Q: What does r2SCAN+rVV10 give for ordered Cu2Sn0.5Si0.5Te3 (space group P1)?
A: The magnetic moment is 0.00 μ_B/atom.

Q: What does DFT-r2SCAN give for Y2Ti(AsF6)4F6 (space group P-1)?
A: The calculated minimum direct band gap is 4.92 eV.